First-principles data

Q: What does SevenNet-l3i5 (machine-learned potential) give for NiAu₄Cu (P4/mmm, tetragonal)?
A: The energy of formation is 0.08 eV/atom.

Q: What does r²SCAN give for K₃RbAu₂P₂ (Pm, monoclinic)?
A: The energy of formation is -0.59 eV/atom.